We ran r²SCAN on Mg₅VO₆ (R3̄m) and found that its shear modulus is 128 GPa and its Young's modulus is 307 GPa.
When hafnium mononitride (P6₃/mmc) is calculated with r²SCAN, the shear modulus is 190 GPa and the Young's modulus is 463 GPa. Measurements on HfN (cubic, Fm-3m) find a shear modulus of 202 GPa. Measurements on HfN (rock salt, Fm-3m) find a Young's modulus of 498 GPa (orientation average from single-crystal elastic constants).
We ran r²SCAN on HfTiFe₄ (F4̄3m) and found that its shear modulus is 93 GPa and its Young's modulus is 232 GPa.
When ScSnO₂ (R3̄m) is calculated with r²SCAN, the shear modulus is 58 GPa and the Young's modulus is 151 GPa.
We ran r²SCAN+U on Fe3O4 (I41/amd) and found that its shear modulus is 61 GPa and its Young's modulus is 165 GPa. Measurements on Fe3O4 (magnetite, Fd-3m) find a Young's modulus of 219 GPa. Measurements on Fe3O4 (magnetite, inverse spinel, Fd-3m) find a shear modulus of 60.3 GPa (single crystal, Voigt-Reuss-Hill average from single-crystal constants, GHz ultrasonic interferometry).
When PbGeTe₂ (R3m) (no spin) is calculated with r²SCAN+rVV10, the shear modulus is 20.6 GPa and the Young's modulus is 51.7 GPa.
We ran r²SCAN on TlCd₂AuS₄ (I4/m) and found that its shear modulus is 19 GPa and its Young's modulus is 49 GPa.
When Fe₇B₃ (P6₃mc) is calculated with r²SCAN, the shear modulus is 95 GPa and the Young's modulus is 249 GPa.
When Cd₃Ni₂Mn₃O₈ (C222) is calculated with r²SCAN+U, the shear modulus is 64 GPa and the Young's modulus is 169 GPa.
When ZrTiAs2Te2 (Pmmm) is calculated with r²SCAN+rVV10, the shear modulus is 63 GPa and the Young's modulus is 150 GPa.
When Lu2CoRu3 (R-3m) is calculated with r²SCAN, the shear modulus is 48 GPa and the Young's modulus is 131 GPa.
When FeRu₄AlB₂ (P6̄m2) is calculated with r²SCAN, the shear modulus is 128 GPa and the Young's modulus is 327 GPa.
We ran r²SCAN on Rb₄Ti₂NH₂OF₁₅ (P1) and found that its shear modulus is 9 GPa and its Young's modulus is 22 GPa.
We ran r²SCAN+U on LiCrTc2O6 (R3) and found that its shear modulus is 49 GPa and its Young's modulus is 132 GPa.
When Ti₄CrFeC₄H₂ (P4mm) is calculated with r²SCAN, the shear modulus is 122 GPa and the Young's modulus is 296 GPa.
We ran GGA-PBEsol on Mg₃Be₁₃N₁₁ (P6₃/mmc) and found that its shear modulus is 150 GPa and its Young's modulus is 360 GPa.
We ran r²SCAN+U on ScV₃O₆ (P1) and found that its shear modulus is 87 GPa and its Young's modulus is 230 GPa.
We ran r²SCAN on CoPdZn2 (Fm-3m) and found that its shear modulus is 53 GPa and its Young's modulus is 142 GPa.
When CoRhGe (Pnma) is calculated with GGA-PBEsol, the shear modulus is 72 GPa and the Young's modulus is 195 GPa.
When paramontroseite vanadium(IV) oxide is calculated with r²SCAN+U, the shear modulus is 73 GPa and the Young's modulus is 187 GPa.
When Pb4Fe3ScO4(BO3)4 (P21/c) is calculated with r²SCAN+U+rVV10, the shear modulus is 37 GPa and the Young's modulus is 97 GPa.
We ran r²SCAN+U+rVV10 on nickel(II) tetrachloroaluminate (C2/c) and found that its shear modulus is 8 GPa and its Young's modulus is 19 GPa.
When Ga5P3Se2S (Pmm2) is calculated with r²SCAN, the shear modulus is 37 GPa and the Young's modulus is 92 GPa.
We ran r²SCAN on TiCoB₄ (Cmmm) and found that its shear modulus is 167 GPa and its Young's modulus is 413 GPa.
We ran r²SCAN on Co₄Rh₅Pt (Amm2) and found that its shear modulus is 105 GPa and its Young's modulus is 274 GPa.
When AuInSe2 (P42/m) is calculated with r²SCAN, the shear modulus is 5 GPa and the Young's modulus is 14 GPa.
When CsAlTe₂ (C2/c) is calculated with r²SCAN+rVV10, the shear modulus is 6 GPa and the Young's modulus is 17 GPa.
We ran r²SCAN+rVV10 on CsFeSe2 (C2/m) and found that its shear modulus is 8 GPa and its Young's modulus is 21 GPa.
We ran r²SCAN+rVV10 on RbAuIn₂ (Cmcm) and found that its shear modulus is 16 GPa and its Young's modulus is 38 GPa.
We ran r²SCAN on YSc(BO₃)₂ (C2) and found that its shear modulus is 48 GPa and its Young's modulus is 129 GPa.
We ran r²SCAN on TiVPd₂Si₂ (P2₁/m) and found that its shear modulus is 88 GPa and its Young's modulus is 226 GPa.
When Ti₇B₁₀C₂ (P6̄m2) is calculated with r²SCAN, the shear modulus is 249.5 GPa and the Young's modulus is 566 GPa.